Computed values

## monoclinic HfO2 (P21/c), Sc on Hf's site next to Ta on Hf's site, charge -1, spin 1/2, about C1 symmetry, nucleus: Sc with 7 O at 2.06 to 2.34 Å, part of the defect, 3.25 Å from the atom with the most spin
hybrid DFT (HSE06) results
remark: transition-metal guests' couplings missed their lab check
Fermi contact hyperfine coupling of ⁴⁵Sc: 4.95 MHz
⁴⁵Sc dipolar hyperfine coupling constant T (A_∥ = a_iso + 2T): 0.59 MHz

## amorphous ternary oxide containing indium and zinc in a mole ratio of 5 to 1, H atom (neighbours In at 1.91 Å (which has 4 O), In at 1.96 Å (5 O); nearest O at 2.62 and 2.71 Å) at an O vacancy holding one H (charge 0; as H on metal; the missing O was bonded to 4 In; nearest metals In at 1.8 Å, In at 2.4 Å, In at 2.7 Å, In at 2.7 Å and Zn at 3.4 Å)
DFT (r2SCAN) results
remark: not checked against measurements; a learned potential made the glass; it may ionize in a larger cell; this form is never the stable one in HSE06
A_iso(¹H): 67 MHz
¹H hyperfine interaction along the principal axis of weakest coupling: 64.8 MHz
A_mid(¹H) (hyperfine principal value of intermediate magnitude): 65.0 MHz
largest-magnitude principal value of the ¹H hyperfine tensor: 71.3 MHz

## alpha-aluminum(III) oxide (R-3c), silver interstitial, charge +2, spin 1/2, about Ci symmetry, nucleus: Al with 6 O at 1.79 to 2.10 Å, 2.3 Å from the atom with the most spin, mean of 2 alike
hybrid DFT (HSE06) results
remark: the isotropic part lacks core polarization
isotropic component of the aluminum-27 hyperfine interaction: -11.6 MHz
²⁷Al dipolar hyperfine coupling b (A_∥ = a_iso + 2b): -0.33 MHz

## Si4O5N2 on Si(001), Si atom (bonded to 1 H at 1.49 Å, 1 O at 1.63 Å and 2 Si at 2.32 to 2.36 Å; bonded to the added H; 1.1 Å into the Si from the interface) at a regular Si-Si bond with added 2 H (charge 0; 1.0 Å into the Si from the interface) in a stack
HSE06 ΔSCF results
remark: atoms' shifts narrowly missed their lab check; one small model of the interface; a bond of the stack has broken; the frozen core made Si's shifts 12% too large in test molecules
defect-induced shift in the Si 2p binding energy of the same atom: -0.03 eV

## SiCl2N(CH3)2 adsorbate on Mo5Si3(110), Si-terminated
rev-vdW-DF2 results
d(N_ads–Mo_surf), shortest: 2.44 Å
d(Si_ads–Mo_surf), shortest: 2.47 Å
C–N bond length in the adsorbate: 1.49 Å
N–Si bond length in the adsorbate: 1.83 Å
largest Si-Cl bond length inside the adsorbate: 2.13 Å

## clean platinum (111) surface, ordered monolayer of the carboxylic acid C9H18O2 (R-COOH → RCOO* + ½ H2, R = octyl), 2-molecule cell, 4.28 molecules/nm²
BEEF-vdW on rev-vdW-DF2 geometries results
remark: not checked against measurements
grafting energy per molecule from the vapour onto the ungrafted surface (favourable when negative): -0.45 eV
work function Φ of the uncoated substrate: 5.92 eV

## amorphous Ga-Zn oxide (Ga:Zn = 1:5), O atom (bonded to 1 Ga and 2 Zn; 3.12 Å from the defect) at an O vacancy (charge +2; the missing O was bonded to 1 Ga and 3 Zn; nearest metals Ga at 2.0 Å, Zn at 2.1 Å, Zn at 2.6 Å, Zn at 2.7 Å and Ga at 3.2 Å)
HSE06 on r2SCAN geometries results
remark: such values missed their lab check; a learned potential made the glass; the sign means little, as η is near 1
nuclear quadrupole coupling constant C_Q of ¹⁷O: 2.78 MHz

## a-Ga2O3, reaction Ga-O + HF → Ga-F + H-O of one molecule with one Ga-O bond, for one 1.78 Å Ga–O bond selected for low product energy, attacked Ga coordinated by 4 O, leaving O by 2 Ga, Ga–O–Ga angle 140°
r2SCAN+rVV10 results
remark: this method missed its lab check on reaction energies; a learned potential made the glass; other bonds change too; the search is unsure in glasses with a metal; the molecule falls apart with no barrier; the attacked bond doesn't fully break
Gibbs energy of reaction Δ_rG (25 °C, all partial pressures 1 bar): -1.34 eV
Gibbs energy of reaction Δ_rG (400 °C, all partial pressures 1 bar): -0.75 eV
Gibbs energy of reaction Δ_rG (900 °C, all partial pressures 1 bar): 0.02 eV

## dangling bond on a Ge atom bound to three Si atoms in the vicinity of the unstrained Si0.75Ge0.25(001)–SiO2 interface, 0.5 Å into the Si0.75Ge0.25 from interface 2, total charge +1, reaction: Ge-H + H on an anion → bare Ge + H2
DFT (r2SCAN) results
remark: one path at one site in one model; may include a change elsewhere in the stack; the same calculation in HSE06 missed its lab check
saddle-point energy referenced to the lone neutral dangling bond, a free H2 molecule and a hole at the Si0.75Ge0.25 VBM: 0.79 eV
E_FS relative to isolated DB⁰ + H2(g) + h⁺ at the Si0.75Ge0.25 VBM: 0.57 eV

## Si(100)-(2×1), with one NH2 and one H on each dimer, and every NH2 on the same side of the row, reaction N-H* + ZrCp(NMe2)3 → N-Zr(C5H5)(NMe2)2* + HNMe2 (first ligand exchange), 1.18 nm² cell
r2SCAN+rVV10 results
final length of the Zr-N bond formed in the reaction: 2.12 Å

## gallium mononitride, fluorine interstitial neighboring beryllium at the gallium position, charge -1, Cs symmetry, local vibrational mode: the 2nd highest of 7
DFT (r2SCAN) results
remark: may lie within the host's longitudinal optical band
vibrational frequency in the harmonic approximation: 782 cm⁻¹

## the reaction CH3OH* → CH2OH* + H* on Ir(111) precovered with 3.1 acac per nm², 1.61 nm² cell, acac: acetylacetonate
harmonic transition-state theory on r2SCAN+rVV10//rev-vdW-DF2 results
remark: the same calculation in rev-vdW-DF2 missed its lab check on clean surfaces' barriers; the layer has a lower arrangement that the search missed; the search may have missed a lower arrangement of the layer
log₁₀ of the forward rate constant k_f (s⁻¹) at 200 °C: -0.8
log₁₀ of the forward rate constant k_f (s⁻¹) at 300 °C: 1.2
log₁₀ of the forward rate constant k_f (s⁻¹) at 400 °C: 2.5
decadic logarithm of the reactive sticking coefficient at 300 °C in the absence of blocking by the layer: -10.4

## thermal ALD of Cu on Cu(111) from [CuI]3, then CH3CH2I, then H2, doses: 10 Pa for 2 s then 100 Pa for 10 s then 100 Pa for 10 s, with 5 s purges
a mean-field microkinetic model on r2SCAN+rVV10//rev-vdW-DF2 (worse than guessing on published processes) results
remark: this model missed its lab check; growth may be false or begin too cold, as the functionals may put it too far downhill; no growth of Cu
net number of Cu atoms deposited per unit area per cycle at 100 °C: 0.00 atoms/nm²
net number of Cu atoms deposited per unit area per cycle at 200 °C: 0.00 atoms/nm²
net number of Cu atoms deposited per unit area per cycle at 300 °C: 0.079 atoms/nm²

## W2N (I41/amd), free-standing 0.79 nm thick (001) film, 12 atomic layers, both faces W-terminated and cut 0.14 Å above the next N layer, 300 K, current along the more conductive in-plane <100> axis
PBEsol + non-self-consistent spin-orbit coupling on rescaled r2SCAN geometries results
remark: not checked against measurements
ballistic conductance per unit width for a Fermi level shift of -0.2 eV: 7.41 G₀/nm
ballistic conductance per unit width for a Fermi level shift of -0.1 eV: 7.84 G₀/nm
ballistic conductance per unit width for a Fermi level shift of +0.1 eV: 7.15 G₀/nm
ballistic conductance per unit width for a Fermi level shift of +0.2 eV: 6.39 G₀/nm

## amorphous In-Ga-Zn oxide (In:Ga:Zn = 2:1:2), O atom (bonded to 1 In, 1 Ga and 1 Zn; 2.65 Å from the defect) at an O vacancy holding one H (charge -1; as H on metal; the missing O was bonded to 1 In, 1 Ga and 1 Zn; nearest metals Ga at 1.8 Å, Zn at 1.9 Å, Zn at 2.5 Å, In at 2.7 Å and Ga at 3.6 Å)
DFT (r2SCAN) results
remark: such values missed their lab check; a learned potential made the glass; it may ionize in a larger cell; metals trap two of the electrons, and in HSE06 such forms are almost never as stable as charge +1
nuclear quadrupole coupling constant C_Q of ¹⁷O: 5.39 MHz
asymmetry parameter η of the electric field gradient tensor: 0.51

## C2H2(ads) on Rh(100)
optB88-vdW//rev-vdW-DF2 results
remark: the same calculation in rev-vdW-DF2 missed its lab check
adsorption energy E_ads (negative = bound): -3.20 eV
energy of formation from CH4(g) and H2(g): 1.23 eV